Computed values

[HSE06] ZrBrCl, neutral Br(Cl) in a sheet, 36-atom supercell: CBM depth below vacuum = 3.7 eV